Computed values

At the r2SCAN on r2SCAN+rVV10 geometries level, reacted WF6 (split into F4W (on N and Si) and 2 × F (on Si)) on bare β-Si3N4(0001) (coverage 0.67 per nm²) (remark: the surface is metastable, as it has a lower form; other products may be lower) shows an adsorbate-induced VL shift vs. the surface before adsorption of -0.29 eV.
According to HSE06-D3(BJ)//r2SCAN+rVV10, the reaction SiH2Br2(g) → SiH2Br* + Br* (dissociative adsorption; the two halves go to the two atoms of one dimer) at whichever two nearby dimer atoms give the lowest path (bare Si and bare Si) on 2×1-reconstructed clean Si(001) (slab model with a 2.36 nm² lateral cell) (remark: not checked against measurements) has a ΔE_ads before reaction (negative if bound) of -0.76 eV and an energy change on going from the separated reactants to the product of -2.79 eV.
According to r2SCAN+rVV10, the etch step *CoF + *F → CoF2(g) (the Co is an adatom, and takes F from the terrace) on Co(0001) with 4.8 F per nm² on its terrace (0.84 nm² cell) (remark: not checked against measurements; the open-shell product is less sure) has an overall activation barrier including product desorption (maximum energy increase from any state to a subsequent one) of 2.84 eV.
According to r2SCAN meta-GGA, a Ga atom (bonded to 4 O; 3.91 Å from the defect) at an O vacancy holding two H (charge +2; as one H on metal and a hydroxyl; the missing O was bonded to 2 Ga and 2 Zn; nearest metals Ga at 1.8 Å, Ga at 1.9 Å, Zn at 2.6 Å, Zn at 3.4 Å and Zn at 3.6 Å) in a-InGaZnO4 at a low density of 5.24 g/cm³ (remark: such values missed their lab check; a learned potential made the glass; includes a lasting rearrangement of the glass) has a ⁷¹Ga NMR quadrupolar coupling parameter C_Q of 17.2 MHz and an EFG asymmetry parameter η of 0.40.
At the DFT-LDA level, rutile TiO2 with 1 Ti replaced by In and 1 by Ta in a supercell of 8 formula units (most stable arrangement identified, unstressed, Cm (No. 8), ideal rutile frame with a ≤ b, mechanically clamped monodomain at 0 K) (remark: the same calculation in r2SCAN+rVV10 missed its lab check; functionals give different space groups; seems to include a switch that may be irreversible; the cell is polar, so this may be a frozen ferroelectric's response; undoped rutile TiO2 comes out much too soft) shows a secant permittivity along a between ±1 MV/cm of 211, an induced polarization P_ind (1 MV/cm, E ∥ a, stiffer sense) of 16.08 μC/cm², a W_st (1 MV/cm, E ∥ a, stiffer sense) of 6.87 J/cm³, a ΔP_a at E = 1 MV/cm (softer polarity) of 21.16 μC/cm² and an energy storage density (ESD) at 1 MV/cm in the softer of the ±a directions of 7.10 J/cm³.
At the r2SCAN meta-GGA level, Cu substituting for Si at the Σ5 (310)[001] symmetric tilt grain boundary in fluorite NiSi2 (areal solute density 1/0.92 nm⁻²) (remark: not checked against measurements; the fracture surfaces are metastable; the cut leaves faces that lie above the crystal's plain ones) shows a Rice-Wang ΔW_sep per solute, no solute migration to a better surface site after cleavage (< 0 embrittling) of 1.21 eV, a ΔW_sep (solute at its as-cleaved surface site) of 0.21 J/m² and a surface binding energy of the solute with respect to a substitutional site in bulk NiSi2, solute left in place on cleavage, negative for binding of 1.61 eV.
At the r2SCAN+rVV10 level, tetragonal (P42/nmc) HfO2 with Lu on 18.8% of the cation sites and compensating vacancies on 4.69% of the O sites (stress-free, one quasi-random Hf26Lu6O61 cell) (remark: the tetragonal cell is distorted, and is tetragonal only on average; nearer to cubic than to tetragonal) shows a cell volume per cation of 33.13 Å3.
At the transition-state theory on ωB97M-V//r2SCAN+rVV10 level, the reaction [C2H3O2]* + AlMe2(OiPr) → Me* + [C2H3O2]AlMe(OiPr) (AlMe2(OiPr) = isopropoxodimethylaluminium) at a full inhibitor layer of acetic acid (bound by AcOH + OH* → C2H3O2* + H2O; 3.4 per nm²) on non-crystalline SiO2 with 4.1 surface OH groups per square nanometer (A = 1.45 nm², P = 10 Pa) (remark: not checked against measurements; an unconfirmed saddle; one patch of a glass that a learned potential made; the slab has a lower form; with estimated vibrations) shows a log10 of net reaction events per site per second at 150 °C, disregarding competing reactions of -5.8, a log10 of net reaction events per site per second at 250 °C, disregarding competing reactions of -5.1 and a log10 of net reaction events per site per second at 350 °C, disregarding competing reactions of -4.8.
According to r2SCAN+rVV10, a C atom (bonded to 3 H and C; one of 2 alike) of gaseous chlorodiethylaluminium (AlEt2Cl) (isolated molecular species) has a C–H bond length of 1.09 Å and a C–C bond length of 1.53 Å.
At the r2SCAN meta-GGA level, an In atom (neighbours O at 2.07, 2.07, 2.13, 2.17 and 2.20 Å; nearest metal In at 3.13 Å) in amorphous mixed oxide of indium, gallium and zinc in the atomic proportions 10:1:1 (pristine, quenched model 2) (remark: not checked against measurements; a learned potential made the glass) shows an initial-state indium 1s core-electron binding energy minus its mean value in the film without defects of 0.23 eV.
At the r2SCAN meta-GGA level, bcc Mo symmetric tilt Σ9 (221)/[1-10] GB with Re solute (areal solute density 1/0.89 nm⁻²) (remark: not checked against measurements) shows a surface binding energy of the solute relative to a substitutional site in bulk Mo, negative for binding, at the most stable site on either fracture surface of -0.19 eV.
According to HSE06 ΔSCF on r2SCAN+rVV10 geometries, a surface O atom (bonded to 3 Hf, and to Hf of the adsorbate; 0.4 Å below the adsorbate-free surface's top heavy atom) beside intact adsorbed Hf(NMe2)4 on clean m-HfO2(-111) (adsorption density 0.76 nm⁻²) (remark: its lab check passed, but had no case like this) has an O 1s core ionization energy (relative to the vacuum level of the surface with no adsorbate, calibrated using one experimental peak) of 535.29 eV and an O 1s BE shift from the substrate signal of -0.19 eV.
According to PW6B95-D3(BJ)//ωB97X-D3(BJ), the gas-phase protolysis Ru(EtCp)(dmpd) + HI → Ru(EtCp)I + Hdmpd (Hdmpd: 2,4-dimethyl-1,3-pentadiene, dmpd: 2,4-dimethylpentadienyl) (remark: the same calculation in ωB97M-V missed its lab check on activation energies; a far lower saddle may exist) has a 298 K enthalpy of the transition structure for elementary step 1 of 2 on the singlet PES relative to infinitely separated reactants of -6.6 kJ mol⁻¹.
According to LAK on r2SCAN geometries, an O atom (bonded to 2 Ga and 1 Zn; 3.45 Å from the defect) at an O vacancy (charge 0; the missing O was bonded to 1 Ga and 2 Zn; nearest metals Ga at 1.5 Å, Zn at 1.6 Å, Zn at 2.0 Å, Ga at 3.1 Å and Zn at 3.6 Å) in a-Ga-Zn-O (cation ratio Ga:Zn = 1:2) (remark: such values missed their lab check; a learned potential made the glass; the sign means little, as η is near 1) has a ¹⁷O NMR quadrupolar coupling parameter C_Q of 4.15 MHz.
According to r2SCAN+rVV10, the reaction Ru(tmm)(CO)3 → Ru(tmm)(CO)2* + CO* (Ru(tmm)(CO)3 = tricarbonyl(trimethylenemethane)ruthenium) at a full inhibitor layer of CF3COOH (bound by CF3COOH → C2O2F3* + ½ H2; 6.1 per nm²) on bare Cu(111) (1.48 nm² cell) (remark: not checked against measurements; a surface atom is drawn up, over an unknown barrier; an unconfirmed saddle) has a transition-state energy relative to the separated reactants of 1.94 eV, a reaction barrier from the adsorbed state of 2.28 eV and a TS energy on the inhibited surface relative to that on the uninhibited surface, each at its best site of 2.70 eV.
At the ωB97M-V//ωB97X-D3(BJ) level, gaseous CCl4 (name: carbon tetrachloride) shows a vertical ionization energy of 11.47 eV.
At the DFT-LDA level, the antipolar Pbca phase of HfO2 with 6.25% Si substitution on the cation sublattice (polar-phase (001) in-plane lattice, ε_∥ = -1%, this phase in its lowest-energy epitaxial orientation, single quasirandom Hf30Si2O64 supercell) (remark: not checked against measurements) shows a shortest lattice parameter of the pseudocubic cell of 4.899 Å, an intermediate pseudocubic lattice parameter of 5.001 Å and a length of the longest pseudocubic cell edge of 5.155 Å.
According to scalar-relativistic CCSD(T), an isolated pair of neutral H and Cu atoms (lowest electronic state found, head-on collision, by centre-of-mass energy) (remark: not checked against measurements) has a r_min(E = 1 eV) of 0.981 Å, a r_min(E = 3 eV) of 0.912 Å, a r_min(E = 10 eV) of 0.771 Å, a r_min(E = 30 eV) of 0.600 Å, a r_min(E = 100 eV) of 0.418 Å and a r_min(E = 300 eV) of 0.2812 Å.
According to r2SCAN+rVV10//rev-vdW-DF2, the dissociation of adsorbed CO2 into adsorbed CO and O on O-precovered Rh(211) (15.0 O atoms per nm²) (slab area 1.07 × 10⁻¹⁴ cm² per cell) (remark: the same calculation in rev-vdW-DF2 missed its lab check on clean surfaces' barriers; the barrier may be too high, as the path starts above the reactants' lowest state; the layer rearranges into a higher form than its reference, and a lower one may exist; the search may have missed a lower arrangement of the layer; the slab's lower magnetic state isn't used; it binds differently on the clean surface) has a change in apparent activation energy relative to the clean surface, both measured from the gas phase of 2.38 eV.
At the ωB97M-V without VV10//ωB97X-D3(BJ) level, gaseous ScCl3(OMe2) (name: trichloro(dimethyl ether)scandium) shows a total dipole moment of 6.27 D.
According to rev-vdW-DF2, cyclo[CH(CH2CH3)CH2CH2CH2CH2CH2] adsorbed on Ru(10-11) (remark: this method missed its lab check on binding energies) has a G_ads (harmonic), 10 Pa, 200 °C of 0.22 eV, a G_ads (harmonic), 10 Pa, 300 °C of 0.47 eV and a G_ads (harmonic), 10 Pa, 400 °C of 0.73 eV.
According to HSE06-D3(BJ)//r2SCAN+rVV10, the reaction O-H* + Sn(OMe)4 → O-Sn(OMe)3* + MeOH (first ligand exchange) on hydroxylated wurtzite ZnO(0001), OH_br density = 5.6 nm⁻² (br = bridging) (slab model with a 1.08 nm² lateral cell) (remark: not checked against measurements; other bonds change too; the polar slab has an unscreened field) has a ΔE_ads before reaction (negative if bound) of -3.31 eV.
At the ωB97M-V//ωB97X-D3(BJ) level, the In⁺ + AsH3 dissociation channel of gaseous In(AsH3)⁺ (remark: not checked against measurements) shows a ΔE of dissociation at 0 K of 0.53 eV.
At the ωB97M-V//ωB97X-D3(BJ) level, the gas-phase dissociation HfH2Cl2⁺ (rearranged) → HfH2Cl⁺ + Cl (remark: not checked against measurements) shows a ΔE of dissociation at 0 K of 3.73 eV.